Computed values

compound; symmetry; functional; remark; result
CaInBi4; Cmcm; r²SCAN+rVV10; -; "first-neighbor distance r(Bi–Bi) 3.08 Å; nearest-neighbour In–Bi distance 3.31 Å; nearest-neighbour Ca–In distance 3.33 Å"
BaAu3Si2; C2/m; r2SCAN; -; "bare intraband plasma frequency ħω_p 3.33 eV; minimum Drude plasma frequency over polarization directions 2.91 eV; localised surface plasmon Q factor (−ε_1/ε_2) for 633 nm light 0.07; solar absorptance of an opaque sample 49 %; daylight transmittance of a 10 nm film 30 %; hyperbolic spectral bandwidth Δ(ħω) 0.00 eV"
Ni2BiTe; Pbcm, #57; r2SCAN; -; "mean Bader basin volume V_Bader of Ni 13.0 Å3; mean Bader basin volume V_Bader of Bi 24.6 Å3; mean Bader basin volume V_Bader of Te 24.2 Å3"
Ca2CoIrO6; P2_1/c, #14; r2SCAN; -; "average spin moment per Co atom including induced moments 3.09 μ_B; average spin moment per Ir atom including induced moments 2.51 μ_B"
C10H14FN5O5; P21; r²SCAN+rVV10 shifted to the HSE06 gap; -; "refractive index along the b axis at 589 nm 1.53; n at 589 nm along the indicatrix axis 32° from the crystallographic c axis 1.77; 589 nm refractive index along an indicatrix axis inclined at 46° to a 1.83"
HfNiRhAl; F-43m; r2SCAN; -; "position of the reflectivity dip 580 nm; reflectance at the dip 37 %"
YBiCl6; C2, #5; r²SCAN+rVV10 shifted to the HSE06 gap; -; "RI (λ = 589 nm, ⊥ ab plane) 1.91; refractive index at 589 nm for light polarized along a 1.98; refractive index along the b axis at 589 nm 1.98"
C16H22Cl6F2N2Sn; P-1; r²SCAN+rVV10; -; "electron DOS effective mass 3.6 m₀; effective density of states in the conduction band at 300 K 1.7e+20 per cm³; energy separation to the next conduction band 1.36 eV; effective hole mass 10 m₀; hole DOS effective mass 9.5 m₀; effective density of states at the valence band edge at 300 K 7.3e+20 per cm³"
CaFeNiP2; I-4m2, #119; r2SCAN; -; ρ × λ (worst axis) 36.1 ×10⁻¹⁶ Ω m²
Ag4Ni3Sb2O10; C2/m, #12; r²SCAN+U; -; "mean Bader basin volume V_Bader of Ag 21.0 Å3; mean Bader basin volume V_Bader of Ni 8.9 Å3; mean Bader basin volume V_Bader of Sb 9.1 Å3; mean Bader basin volume V_Bader of O 12.5 Å3"
FeSi-type PdGa; -; r2SCAN; metallic, and in good metals electrons carry most of the heat; "electronic part of the thermal conductivity at 300 K derived from the electrical resistivity via the W–F law 50 W/mK; bulk modulus divided by modulus of rigidity 2.62; longitudinal elastic wave velocity (v_l) 4.75 km s⁻¹; transverse sound velocity 2.39 km s⁻¹; average elastic wave velocity v_m 2.68 km s⁻¹; Debye temperature θ_D 325 K; glass limit of κ_lat 0.88 W/mK"
Ag3BO3; P6_3/mmc, #194; r²SCAN+rVV10; -; "electron occupation of the 4d subshell per silver atom 9.8; centre of gravity of the occupied Ag 4d states with respect to the Fermi energy -2.71 eV; electron occupation of the 2p subshell per boron atom 1.1; centre of gravity of the occupied B 2p states with respect to the Fermi energy -5.74 eV; electron occupation of the 2p subshell per oxygen atom 5.0; centre of gravity of the occupied O 2p states with respect to the Fermi energy -4.16 eV"